Computed values

gas-phase dissociative electron attachment e⁻ + Ti(OtBu)3 → Ti(OtBu)2 + OtBu⁻; PBE0-D3(BJ)//ωB97X-D3(BJ) (remark: not checked against measurements); 0 K thermochemical threshold energy: 2.96 eV
gas-phase dissociative ionization e⁻ + SnH3(NEt2) → SnH3 + NEt2⁺ (rearranged) + 2 e⁻; B2GP-PLYP-D3(BJ)//ωB97X-D3(BJ) (remark: not checked against measurements); 0 K thermochemical threshold energy: 7.65 eV
gas-phase dissociative electron attachment e⁻ + dmae → (CH3)2NCH2CH2⁻ + O, parent molecule: 2-dimethylaminoethoxyl radical; B2GP-PLYP-D3(BJ)//ωB97X-D3(BJ) (remark: not checked against measurements); 0 K thermochemical threshold energy: 3.68 eV
gas-phase electron–AsOCl3 collision process yielding the AsCl3⁺ fragment ion, a neutral O atom and 2 free electrons; B2GP-PLYP-D3(BJ)//ωB97X-D3(BJ) (remark: not checked against measurements); 0 K thermochemical threshold energy: 13.30 eV
electron-attachment-induced fragmentation of vapor-phase GeH(CF3) into Ge(CF3)⁻ and neutral H; r2SCAN-D4//ωB97X-D3(BJ) (remark: not checked against measurements); 0 K thermochemical threshold energy: 0.94 eV
electron-attachment-induced fragmentation of vapor-phase AlCl2(NCO) into AlCl(NCO)⁻ and neutral Cl; CCSD(T)//ωB97X-D3(BJ) (remark: not checked against measurements); 0 K thermochemical threshold energy: 2.62 eV
the gas-phase dissociative ionization e⁻ + GeH2Me → GeHMe + H⁺ + 2 e⁻; r2SCAN-D4//ωB97X-D3(BJ) (remark: not checked against measurements); 0 K thermochemical threshold energy: 16.13 eV
gas-phase dissociative electron attachment e⁻ + CuH(acac) → CuH + acac⁻, acac: acetylacetonato; r2SCAN-D4//ωB97X-D3(BJ) (remark: not checked against measurements); 0 K thermochemical threshold energy: 0.22 eV
gas-phase dissociative ionization e⁻ + SnMe(OH)3 → Sn(OH)3⁺ + CH3 + 2 e⁻; CCSD(T)//ωB97X-D3(BJ) (remark: not checked against measurements); 0 K thermochemical threshold energy: 11.02 eV
the gas-phase dissociative ionization e⁻ + SiI(OMe)2 → SiI(OMe) + OCH3⁺ (rearranged) + 2 e⁻; ωB97M-V//ωB97X-D3(BJ) (remark: not checked against measurements); 0 K thermochemical threshold energy: 9.93 eV
the gas-phase dissociative ionization e⁻ + SiCl(NMe2) → SiCl + NMe2⁺ + 2 e⁻; ωB97M-V//ωB97X-D3(BJ) (remark: not checked against measurements; a ground state's spin is unsure; the ion is taken intact, though it has a lower isomer); 0 K thermochemical threshold energy: 12.90 eV
gas-phase ion-pair formation e⁻ + PH2(OSiMe3) → PH2⁻ + OSiMe3⁺ (rearranged) + e⁻; CCSD(T)//ωB97X-D3(BJ) (remark: not checked against measurements); 0 K thermochemical threshold energy: 8.78 eV
gas-phase dissociative electron attachment e⁻ + SnEtCl3 → SnEtCl2 + Cl⁻; ωB97M-V//ωB97X-D3(BJ) (remark: not checked against measurements); 0 K thermochemical threshold energy: 0.17 eV
electron-attachment-induced fragmentation of vapor-phase HOCl into OH⁻ and neutral Cl; r2SCAN-D4//ωB97X-D3(BJ) (remark: not checked against measurements); 0 K thermochemical threshold energy: 0.67 eV
gas-phase dissociative ionization e⁻ + BCpCl2 → BCl2⁺ + Cp + 2 e⁻; ωB97M-V//ωB97X-D3(BJ) (remark: not checked against measurements); 0 K thermochemical threshold energy: 10.89 eV
the gas-phase dissociative electron attachment e⁻ + SiH3(dmae) → SiH3 + dmae⁻, dmae: 2-dimethylaminoethoxo; CCSD(T)//ωB97X-D3(BJ) (remark: not checked against measurements); 0 K thermochemical threshold energy: 2.95 eV